With PBEsol, we obtain for GeSi₅ (I4̄m2, #119) (under an applied pressure of 1 GPa) a softest optical mode frequency at q = 0 (negative if unstable) of 105.5 1/cm, an isotropic average of the lattice thermal conductivity tensor at 300 K of 54.49 W m⁻¹ K⁻¹, a κL perpendicular to c at 300 K of 58.78 W m⁻¹ K⁻¹ and a lattice thermal conductivity (κxx + κyy + κzz)/3 at 300 K with one isotope per element of 59.50 W m⁻¹ K⁻¹.
Calculations on N₂Sc₂Ti (Immm, #71) with PBEsol yield a softest optical mode frequency at q = 0 (negative if unstable) of 221.7 1/cm, an electron-phonon coupling parameter of 0.385 and a mean free path of electrons at 300 K of 5.390 nm.